formula  functional  remark  thermodynamic threshold (T = 0 K) [eV]
dissociative electron ionisation of an isolated BCl(OH) molecule into B(OH)⁺, atomic chlorine and 2 outgoing electrons  PBE0-D3(BJ)//ωB97X-D3(BJ)  not checked against measurements  12.89
the gas-phase dissociative ionization e⁻ + HfCl3(NH3) → HfCl3⁺ + NH3 + 2 e⁻  B2GP-PLYP-D3(BJ)//ωB97X-D3(BJ)  not checked against measurements  8.77
the gas-phase dissociative electron attachment e⁻ + IrOI → IrI + O⁻  B2GP-PLYP-D3(BJ)//ωB97X-D3(BJ)  not checked against measurements; a ground state's spin is unsure  3.70
gas-phase dissociative electron attachment e⁻ + Mo(EtCp)(CO)2 → Mo(EtCp)(CO)⁻ + CO  r²SCAN-D4//ωB97X-D3(BJ)  not checked against measurements; a ground state's spin is unsure  1.48